First-principles data

When a single Co adatom on Ta(110) with Zr in a quarter of its top layer is calculated with transition-state theory on r2SCAN+rVV10 (remark: not checked against measurements; functionals disagree on its spin; the slab's magnetism may be an artefact; the added element's arrangement is assumed), the rate per path of hopping in the easiest direction (25 °C) is 3.2e-05 s⁻¹, the rate per path of hopping in the easiest direction (100 °C) is 0.088 s⁻¹, the rate per path of hopping in the easiest direction (250 °C) is 730 s⁻¹ and the rate per path of hopping in the easiest direction (400 °C) is 110000 s⁻¹. We ran transition-state theory on RPBE with r2SCAN+rVV10's prefactor on a single adsorbed silver atom on (111)-oriented copper strained 1.5% in biaxial tension (remark: not checked against measurements; only a scale, as the barrier is under 3 kT) and found that its rate per path of hopping in the easiest direction (25 °C) is 2.6e+11 s⁻¹, its rate per path of hopping in the easiest direction (100 °C) is 3.5e+11 s⁻¹, its rate per path of hopping in the easiest direction (250 °C) is 5.1e+11 s⁻¹ and its rate per path of hopping in the easiest direction (400 °C) is 6.3e+11 s⁻¹.